formula  symmetry  system  method  remark  result  measured
monoclinic CoSbO4  C2/c, #15  -  GGA-PBEsol  -  net magnetic moment μ 0.33 μB/atom  -
RuPS  P21/c  -  DFT-LDA  -  calculated largest gap near EF 0.654 eV; calculated highest occupied to lowest unoccupied eigenvalue gap 0.654 eV  -
hexagonal Zr3Pt2PdZn3 intermetallic  P-62m, #189  -  GGA-PBEsol  without LO-TO splitting  ω_max(Γ) 211 cm^-1  -
hexagonal Ti5Sn4 intermetallic  P6_3/mcm, #193  -  r2SCAN meta-GGA  -  a-axis length 8.357 angstrom; unit-cell edge length c 5.654 angstrom  -
cubic WCrFeAl intermetallic  F-43m, #216  -  GGA-PBEsol  without LO-TO splitting  ω_max(Γ) 355 cm^-1  -
(0 1 0) orthorhombic CuPS surface  Pnma, #62  3.5 Å slab  GGA-PBEsol  -  conduction band minimum below the vacuum level 4.04 eV  -
tetragonal W8Sn intermetallic  I4/mmm, #139  -  GGA-PBEsol  -  average volume per atom 16.1 Å³ per atom  -
orthorhombic Sc3CoAl5 intermetallic  Amm2, #38  neutral vacant aluminum site (Va_{Al}) (6-fold site), calculated in a cell of 36 atoms  r²SCAN+rVV10  -  DOS within ~0.4 eV of EF 0.596 states/eV per atom  -
tetragonal VCa6S4O4  I4/mmm, #139  -  PET-OMat-S (machine-learned potential)  -  highest Γ-point phonon frequency of the simulation cell 446.9 cm^-1  -
monoclinic ordered Al0.5In0.5B3N3P  C2, #5  -  r²SCAN+D3(BJ)  -  mass density 1.633 g/cc; avg. NN distance rNN 1.550 angstrom; a-axis length 8.186 angstrom; lattice parameter b 18.56 angstrom; unit-cell edge length c 4.981 angstrom; β angle of the conventional unit cell 108.6 °  -
tetragonal Pd4AuZn5 intermetallic  P4/mmm, #123  -  r2SCAN meta-GGA  -  a-axis length 2.898 angstrom; unit-cell edge length c 17.01 angstrom  -
tetragonal Ba3Mg2Zn intermetallic  P4/mmm, #123  cadmium dopant on a zinc site (Cd_{Zn}), 1 of 4 replaced  optB88-vdW  -  DOS within ~0.4 eV of EF 0.955 states/eV per atom  -
triclinic ordered Ga0.7Al0.3  P-1, #2  neutral vacant gallium site (Va_{Ga}) (site 1 of 4), calculated in a cell of 30 atoms  r²SCAN+D4+SOC  -  DOS within ~0.4 eV of EF 0.376 states/eV per atom  -
monoclinic GaCd2CuTeS3  Cm, #8  -  PET-OMat-S (machine-learned potential)  -  bulk modulus B 54 GPa  -
tetragonal Ga2Sn2Bi intermetallic  I4/mmm, #139  neutral vacant gallium site (Va_{Ga}), calculated in a cell of 25 atoms  r2SCAN meta-GGA  doubtful: the cells may differ in a second way, such as a distortion that only some of them made, so their differences needn't come from the stated change  DOS within ~0.4 eV of EF 0.435 states/eV per atom  -
β-TaNO  P21/c  Se substituting for Ta, 1 in 8  TPSSh  -  calculated largest gap near EF 1.251 eV; calculated highest occupied to lowest unoccupied eigenvalue gap 0.932 eV; net spin magnetic moment per cell 0.999 μB; maximum local spin moment 0.412 μB  undoped TaNO (P21/c): band gap = 2.5 eV
hexagonal CrRu3 intermetallic  P6_3/mmc, #194  (0001) slab, 8.4 Å slab  LDA+SOC  doubtful: it includes the strain energy of another functional's geometry  specific surface energy 2.93 J/m²  -
cubic HfRuFeGa intermetallic  F-43m, #216  -  HISS  -  DOS within ~0.2 eV of EF 0.406 states/eV per atom; spin polarization ratio near the Fermi energy -86.17 %; maximum local spin moment 1.692 μB  -
orthorhombic calcium iron gallium oxide CaFeGaO4  Cmcm, #63  -  HISS  -  calculated largest gap near EF 5.146 eV; calculated highest occupied to lowest unoccupied eigenvalue gap 5.146 eV; maximum local spin moment 4.023 μB  -
(11-20) trigonal scandium hafnium nitride ScHf2N3 surface  P-3m1, #164  9.5 Å slab  rev-vdW-DF2  -  electron work function 3.42 eV  -
(1 0 0) orthorhombic Ga2BAs2Sb surface  Imm2, #44  9.7 Å slab  GGA-PBEsol  -  specific surface energy 0.75 J/m²  -
Ag6GeSO8  I41/amd  W substituting for Ag (5-fold site), 1 in 12  GGA-PBEsol  doubtful: the moment doesn't fit the electron count, so bands are partly filled on this k-mesh  calculated highest occupied to lowest unoccupied eigenvalue gap 0.000 eV  -
MgSO4  I-4  (100) surface, 13.1 Å film  MS-PBEl  -  ionisation energy 8.22 eV  -
(1 1 0) orthorhombic cesium rhodium nickel sulfide Cs2Rh2NiS4 surface  Fmmm, #69  10.1 Å slab  GGA-PBEsol  -  conduction band minimum below the vacuum level 3.63 eV  -
triclinic aluminum indium selenide AlIn2Se3  P1, #1  ultrathin sheet, layer count 1  HSE06+D3  -  conduction band minimum below the vacuum level 3.69 eV  -
La3YSn4  Cm  -  GGA-PBEsol  -  DOS within ~0.4 eV of EF 0.737 states/eV per atom; Voigt–Reuss–Hill shear modulus 32.78 GPa; Young's modulus (Voigt–Reuss–Hill average) 84.03 GPa; highest Γ-point phonon frequency of the simulation cell 157.6 cm^-1; mixing energy relative to LaSn and YSn in the Cmcm structure 15.55 meV/atom; Poisson's ratio (Voigt–Reuss–Hill average) 0.282  -
AgZnGaS3  Cm  (010) surface, 3.8 Å film  DFT-LDA  doubtful: it includes the strain energy of another functional's geometry  specific surface energy 0.45 J/m²  -
trigonal calcium nickel zinc antimonide Ca3Ni2Zn2Sb4  P-3m1, #164  neutral zinc antisite on the calcium site (Zn_{Ca}) (9-fold site), pure-element reservoirs, 33-atom supercell  GGA-PBEsol  -  formation enthalpy 2.36 eV  -
monoclinic Mo3TiS5Se3  Cm, #8  neutral sulfur antisite on the molybdenum site (S_{Mo}) (site 2 of 3), calculated in a cell of 24 atoms  rVV10  doubtful: this method may have relaxed the cell to another structure than the given one  DOS within ~0.4 eV of EF 0.507 states/eV per atom  -
La8PtGe5  I-4  neutral La vacancy (9-fold site), 28-atom cell  r²SCAN+SOC  -  calculated highest occupied to lowest unoccupied eigenvalue gap 0.000 eV  -
(10-10) hexagonal nickel niobium phosphide NiNbP2 surface  P6_3/mmc, #194  11.6 Å slab  vdW-DF2  doubtful: it includes the strain energy of another functional's geometry  specific surface energy 1.47 J/m²  -
monoclinic zirconium titanium nitride Zr5TiN6  C2/m, #12  -  r2SCAN meta-GGA  -  DOS within ~0.4 eV of EF 0.376 states/eV per atom  -